Calculated properties

## Ru (space group P63/mmc), free-standing 0.68 nm thick (11-20) film, 5 atomic layers, with 5 H atoms/nm² adsorbed in an ordered layer on the top face
r2SCAN results
remark: magnetic here, unlike the bulk, perhaps spuriously; functionals differ widely on its moments
density of states at the Fermi level (per atom of the conductor): 1.24 states/(eV atom)

## protonolysis reaction Pt(CH3)Cl(CO)2(g) + HCl(g) → PtCl2(CO)2(g) + CH4(g)
r2SCAN-D4//ωB97X-D3(BJ) results
remark: the same calculation in ωB97M-V missed its lab check on activation energies
activation enthalpy at 298 K (from separated reactants, singlet path): 106.8 kJ/mol

## short-circuited Ru(0001)/Hf0.5Zr0.5O2(111)/Ru(0001) capacitor with a polar Pca2_1 film, 6 cation planes thick, ordered alloy, hcp Ru strained to fit the film, abrupt single-domain model, polarization counted from cubic fluorite, with Mg in place of all the outermost cations and 1 O removed for each outermost cation at its top interface, polarized toward the top interface, at the interface that the polarization points away from
r2SCAN+rVV10 results
remark: not checked against measurements
areal density of contacts from the film's Hf to the electrode's Ru: 15.5 per nm²
shortest length of contacts from the film's Hf to the electrode's Ru: 3.00 Å
mean length of contacts from the film's Hf to the electrode's Ru: 3.43 Å

## monoclinic hafnium oxide (space group #14), Ti–Lu defect pair (Ti_Hf–Lu_Hf), spin-3/2 center with charge +2 and roughly C1 symmetry
r2SCAN on HSE06 geometries results
net spin on all the Hf atoms: -0.10 electrons
net spin on all the Lu atoms: 0.01 electrons
net spin on all the O atoms: 3.14 electrons
net spin on all the Ti atoms: -0.06 electrons

## amorphous Ga-Zn oxide (Ga:Zn = 1:5), Ga atom (bonded to 4 O; 3.76 Å from the defect) at interstitial H (charge +1; as a hydroxyl; nearest metals Zn at 2.3 Å, Zn at 2.4 Å, Zn at 2.4 Å, Ga at 2.6 Å and Zn at 3.1 Å)
LAK on r2SCAN geometries results
remark: such values missed their lab check; a learned potential made the glass; includes a lasting rearrangement of the glass
quadrupole coupling C_Q of ⁷¹Ga: 19.7 MHz

## tetragonal (P42/nmc) Hf0.5Zr0.5O2 with Y on 9.38% of the cation sites and V on 9.38% of the cation sites, stress-free, one quasi-random Hf13Zr13Y3V3O64 cell
r2SCAN+rVV10 results
remark: not checked against measurements
Hill bulk modulus: 192 GPa
Hill shear modulus: 48 GPa

## 1T-ZrS2 (monolayer, free-standing), defect: In adatom
r2SCAN+rVV10 results
remark: a shallow level, mostly set by the cell's size; depends on the cell's size; such values missed their lab check
transition level above valence band (+1/0): 1.32 eV
transition level below conduction band (+1/0): 0.21 eV
transition level relative to the vacuum level (+1/0): -5.48 eV

## aqueous [As(HPO4)(OH)4]⁻ + H3PO4 ⇌ [As(H2PO4)2(OH)4]⁻, ligand, in any protonation state: phosphate
LC-ωPBE-D3(BJ)/SMD//B3LYP-D4 with no outer waters results
remark: not checked against measurements, and ωB97M-V/SMD's mean absolute error on binding constants is 9.3 log units
log10 of the equilibrium constant at 25 °C: 1.0

## amorphous multicomponent oxide with In, Ga and Zn cations in a mole ratio of 3:2:1, Ga atom (bonded to 5 O; 3.48 Å from the defect) at an O vacancy with one H 2.3 Å away (charge -1; as H on metal; the missing O was bonded to 2 In and 2 Ga; the metals nearest to the vacant site are In at 1.8 Å, Ga at 2.2 Å, In at 2.4 Å, Ga at 2.4 Å and In at 2.8 Å)
r2SCAN results
remark: not checked against measurements; a learned potential made the glass; metals trap two of the electrons, and in HSE06 such forms are almost never as stable as charge +1; without the cell's charged background, about 0.2 eV higher per unit of positive charge; with the core hole its sign may differ
initial-state Ga 1s binding-energy shift (relative to its element's mean in the defect-free film): -0.09 eV
initial-state Ga 1s binding-energy shift (relative to the same atom without the defect): 0.08 eV

## a 3-atom Ni cluster on θ-TaN(0001), with a full layer of NH in the places of the next N
PBEsol results
remark: an idealized termination; the same calculation in r2SCAN+rVV10 missed its lab check; reactions weren't searched for, so a lower one may exist
energy of a form that breaks surface bonds, relative to the lowest intact form: -0.68 eV

## NH3-facilitated water attack on cluster-modeled SiCN (Si(CH3)(OH)2-NHSiH3) with Si-N bond rupture in an aqueous medium, explicit solvation by 3 further H2O, 1 mol dm⁻³ etchant, by an associative mechanism
ωB97M-V/SMD//B3LYP-D4 results
remark: this method missed its lab check; ωB97M-V's Si-N barriers are far below those from measured etch rates
gas-phase electronic part of the Gibbs energy barrier at 25 °C: -18.8 kJ/mol
continuum solvation part of the Gibbs energy barrier at 25 °C: 26.2 kJ/mol
zero-point part of the Gibbs energy barrier at 25 °C: 9.9 kJ/mol
thermal enthalpy part of the Gibbs energy barrier at 25 °C: -5.9 kJ/mol
entropic (-TΔS) part of the Gibbs energy barrier at 25 °C: 69.3 kJ/mol

## CoSi2 (cobalt disilicide) (space group #225), Rh impurity, chemical potentials bounded by the elemental phases or spontaneous vacancy formation, competing compounds not considered
PBEsol on r2SCAN geometries results
remark: the same calculation in r2SCAN missed its lab check; this route is in doubt
equilibrium activation energy of diffusion by Co vacancies, from its most stable site (Co-rich): 5.64 eV
equilibrium activation energy of diffusion by Si vacancies, from its most stable site (Co-rich): 3.92 eV
equilibrium activation energy of diffusion by Co vacancies, from its most stable site (Si-rich): 2.96 eV
equilibrium activation energy of diffusion by Si vacancies, from its most stable site (Si-rich): 6.45 eV

## GaN (space group P63mc), Se on N's site at the threading edge (a-type) dislocation, Burgers vector 1/3⟨11-20⟩, line along [0001], glide plane (1-100), core structure: 8 ring, one defect per 10.4 Å of line
HSE06 on r2SCAN geometries results
remark: not checked against measurements
most stable charge state (at the core, Fermi level at mid-gap): 1 e
most stable charge state (in the bulk, Fermi level at mid-gap): 1 e
transition level above the bulk valence band (+1/0, at the core): 2.08 eV
transition level above the bulk valence band (0/-1, at the core): 2.12 eV

## freestanding anatase-phase (I41/amd) TiO2 nanosheet with (101) faces and 6 cation layers, Ta,N co-doped 2×1 cell, 1 Ta on Ti and 1 N on O per 39 Å² cell, bare, dopants in the second cation layer
LDA on r2SCAN+rVV10 geometries results
remark: the same calculation in r2SCAN+rVV10 missed its lab check
segregation energy from the film's middle (negative if favorable): -0.107 eV per Ta

## beta-silicon carbide, Si-site Mg (Mg_Si), 3C polytype, charge 0, spin 1, about C3v symmetry, nucleus: C with 4 Si at 1.88 to 1.89 Å, 2.92 Å from the atom with the most spin, mean of 3 alike
HSE06 results
isotropic ¹³C hyperfine coupling a: 3.70 MHz
axial ¹³C hyperfine coupling b (A∥ = a + 2b): 2.06 MHz
net spin on the atom (in its Voronoi cell): 0.035 electrons
net s spin on the atom (in its PAW sphere): 0.002 electrons
net p spin on the atom (in its PAW sphere): 0.021 electrons

## unsaturated bond on a Ge atom bonded to three other Ge atoms, close to the interface of GeO2 on Ge(001), 0.9 Å into the Ge from interface 1, total charge 0, reaction: Ge-H → bare Ge + H in a nearby bond
RPBE + transition-state theory with a kT/h prefactor results
remark: one path at one site in one model; not checked against measurements
log10 of the zero-point-corrected forward rate per second (at 125 °C): -7.2
log10 of the zero-point-corrected forward rate per second (at 400 °C): 1.2
log10 of the zero-point-corrected reverse rate per second (at 125 °C): 5.3
log10 of the zero-point-corrected reverse rate per second (at 400 °C): 8.7

## gaseous MoO2Cl(thf), name: chlorodioxo(tetrahydrofuran)molybdenum
ωB97M-V//ωB97X-D3(BJ) results
remark: not checked against measurements; a ground state's spin is unsure
adiabatic electron affinity (the anion is in loosely held pieces): 1.48 eV

## reaction Al(CH3)2(Cp)* → Al(CH3)2* + (Cp)* on Al-terminated NiAl(100)
r2SCAN+rVV10//rev-vdW-DF2 results
remark: the same calculation in rev-vdW-DF2 missed its lab check; no saddle was found on the path
energy of the proposed path's top relative to the gas-phase reactant: -2.68 eV

## B20 ruthenium monosilicide, Pt interstitial (Pt_i)
HSE06 results
remark: this charge state isn't settled
distance from the Pt atom to its nearest neighbour, Si (charge +3): 2.18 Å

## polar Pca2₁ Hf0.5Zr0.5O2 containing Cr on 12.5% of cation sites together with compensating O-site vacancies on 3.12% of O sites, σ = 0, single SQS configuration, Hf14Zr14Cr4O62
HSE06 on r2SCAN+rVV10 geometries results
remark: not checked against measurements
theoretical band gap (counting any defect levels): 3.94 eV

## sulfur-modified NiSi(010) (initially bare, 7.1 adsorbed S/nm², Pnma indexing with b as the smallest lattice constant), reaction H2S(g) → S(surface) + H2(g), cell area 1.13 nm²
r2SCAN+rVV10 results
remark: not checked against measurements; a rebuilt layer, which a real surface needn't reach; the starting surface has a lower form
mean reaction energy (from zero up to this coverage): -1.69 eV

## ordered GeSe0.75S0.25 (space group #2), Ge-site K (K_Ge), ordered alloy, site 2i, nearest neighbors S ×1 and Se ×2, mean distance 2.53 Å, μ set to pure-element values
HSE06 results
remark: not checked against measurements
formation energy with Fermi level in mid gap: -1.71 eV
most stable charge with Fermi level in mid gap: -1 e
formation energy with Fermi level at valence band top (charge -1): -0.97 eV

## antipolar orthorhombic (Pbca) Hf0.5Zr0.5O2 with Zn on 3.12% of the cation sites and W on 3.12% of the cation sites, stress-free, one quasi-random Hf15Zr15ZnWO64 cell
r2SCAN+rVV10 results
remark: not checked against measurements
energy relative to the polar Pca21 phase: -15.9 meV per formula unit

## NbAl3 (space group I4/mmm), Re on Al's site, the lowest of the inequivalent sites, rich limits set by the pure elements or spontaneous vacancies, ignoring other compounds
RPBE on r2SCAN geometries results
remark: not checked against measurements
solution energy (Nb-rich, Re from bulk Re): 1.42 eV
solution energy (Al-rich, Re from bulk Re): 1.98 eV